With DFT-PBE, we obtain for monoclinic In₂Ga₂N₃As (Cm, #8) (remark: doubtful: it includes the strain energy of another functional's geometry) a ΔE_mix vs. Cm In₄N₃As and Cm Ga₄N₃As of 83.73 meV/atom.